Computed values

Task: estimate the r2SCAN with a full core hole result for an O atom (neighbours Ga at 1.90 Å (which has 4 O), Zn at 1.99 Å (4 O), Zn at 2.07 Å (4 O), Zn at 2.10 Å (4 O); 2.2 Å from the defect) at an O vacancy (charge +2; the missing O was bonded to 2 Ga and 1 Zn; nearest metals Ga at 2.0 Å, Zn at 2.5 Å, Zn at 3.1 Å, Ga at 3.2 Å and Zn at 3.4 Å) in amorphous In-Ga-Zn oxide (In:Ga:Zn = 1:3:6) (1 eV broadening, energy scale calibrated to ZnO's measured peak) (remark: such values missed their lab check; a learned potential made the glass; includes a lasting rearrangement of the glass).
Answer: O K-edge onset energy (σ = 0.25 Mb) 532.26 eV, O K-edge XAS centroid (528–548 eV) 538.70 eV, oxygen K-edge absorption peak energy (1st of 3 peaks) 533.8 eV, energy position of oxygen K-edge XANES peak 2 of 3 535.4 eV and O K-edge absorption peak energy (3rd of 3 peaks) 545.5 eV

Task: estimate the r2SCAN+rVV10 result for Pd_3/β-Si3N4(10-10) with surface NH2 and NH densities of 4.5 and 4.5 nm⁻², respectively (lowest in energy among the flat-lying isomers) (remark: the flat form isn't level).
Answer: shortest intracluster Pd–Pd distance 2.55 Å, shortest interatomic distance to H in the surface 2.18 Å, Bader net charge on the supported cluster (positive = electron-deficient) -0.18 e, cluster-projected net spin moment, Hirshfeld scheme 1.7 μB and adhesion energy relative to the free cluster frozen in its supported geometry (positive = bound) 3.11 eV

Task: estimate the r2SCAN+rVV10 on rev-vdW-DF2 geometries result for an ordered monolayer of the carboxylic acid C5H10O2 (R-COOH → RCOO* + H*, R = butyl, H* on a surface anion) on bare SnO2(110) in the rutile structure (coverage 2.33 molecules nm⁻², 1 per surface cell) (remark: this kind of calculation missed its lab check; sensitive to the slab's thickness; such changes were mostly too negative).
Answer: WF shift vs. uncoated substrate (flat-band vacuum-level step) -1.99 eV

Q: What does RPBE-D3(0) on r2SCAN+rVV10 geometries give for a free-standing graphene sheet with a six-atom vacancy (one ring), O substituted at its 6 edge sites and one NO molecule on top (remark: r2SCAN+rVV10 missed its lab check on the few such cases measured)?
A: The adsorption energy (in its physisorption well on the way in, negative if bound) is -0.154 eV and the adsorption energy (in its physisorption well on the way out, negative if bound) is -0.084 eV.

Task: estimate the DD-r2SCAN result for C on N's site next to Y on Al's site in wurtzite AlN [P63mc] (in its lowest form at each charge) (remark: the pair may not be bound; not checked against measurements).
Answer: lowest principal elastic dipole moment at charge -1 and E_F = E_v (positive sign: defect expands the lattice) 7.7 eV, middle eigenvalue of the elastic dipole tensor, charge state -1, E_F at the valence band maximum (positive for lattice expansion) 31.3 eV and most positive principal value of the elastic dipole tensor for charge state -1, Fermi level pinned at the VBM (positive for an expansive defect) 31.3 eV

Q: What does harmonic transition-state theory on r2SCAN+rVV10//rev-vdW-DF2 give for the reaction Rh(EtCp)(cod)* → Rh(cod)* + (EtCp)* on Rh(100) (cod: 1,5-cyclooctadiene) (remark: the same calculation in rev-vdW-DF2 missed its lab check on barriers; an adsorbed state has a lower form, perhaps behind a barrier; only an estimate, as no saddle converged)?
A: The log10 k_f(200 °C) in s⁻¹ is 10.0, the log10 k_f(300 °C) in s⁻¹ is 10.4 and the log10 k_f(400 °C) in s⁻¹ is 10.7.

Task: estimate the DD-PBE0 on HSE06 geometries result for Mg(Hf)–W(Hf) in monoclinic hafnium(IV) oxide [P2_1/c] (charge +1, spin 1/2, about C1 symmetry, nucleus: Hf with 7 O at 2.03 to 2.21 Å, 2.17 Å from the atom with the most spin) (remark: this charge is never the stable one).
Answer: Voronoi atomic spin population ρ -0.012 electrons

Q: What does LAK on r2SCAN geometries give for an O atom (neighbours Zn at 1.87 Å (which has 2 O), Zn at 1.92 Å (4 O), In at 2.11 Å (6 O); 3.26 Å from the defect) at an O vacancy holding one H (charge 0; as H on metal; the missing O was bonded to 1 In and 2 Zn; nearest metals Zn at 1.8 Å, Zn at 1.9 Å, In at 2.7 Å, Zn at 3.2 Å and Zn at 3.7 Å) in amorphous InZnO_x (In/Zn = 1/1) (remark: a learned potential made the glass; this form is never the stable one in HSE06)?
A: The s-orbital spin population in the atom's PAW sphere is 0.003 electrons and the n_p↑ − n_p↓ within the atomic PAW sphere is 0.044 electrons.